Computed values

- A-lanthana, Zn(La), charge +1, spin 1, about Cs symmetry, nucleus: La with 7 O at 2.34 to 2.80 Å, 2.76 Å from the atom with the most spin, mean of 2 alike: HSE (remark: a lower, rearranged state exists; the isotropic part lacks core polarization) ¹³⁹La isotropic hyperfine coupling constant -7.47 MHz, anisotropic ¹³⁹La hyperfine coupling constant b (A∥ = a + 2b) 0.60 MHz